First-principles data

Task: estimate the DFT-r2SCAN result for a bromine-on-nitrogen substitution in beta-silicon nitride (2c Wyckoff site, 3 Si neighbors, mean distance 1.73 Å).
Answer: d_NN(Br–Si) at q = +1 2.22 Å, displacement of Br from the lattice site in charge state +1 0.16 Å, d_NN(Br–Si) at q = 0 2.23 Å and displacement of Br from the lattice site in charge state 0 0.24 Å

Q: What does DFT-r2SCAN give for a bromine-on-carbon substitution in 4H-silicon carbide (site 2b, first coordination shell 4 × Si, average site–Si distance 1.88 Å) (remark: this charge state isn't settled)?
A: The d_NN(Br–Si) at q = +3 is 2.32 Å, the displacement of Br from the lattice site in charge state +3 is 0.01 Å, the d_NN(Br–Si) at q = +2 is 2.32 Å, the displacement of Br from the lattice site in charge state +2 is 0.05 Å, the d_NN(Br–Si) at q = 0 is 2.35 Å and the displacement of Br from the lattice site in charge state 0 is 0.03 Å.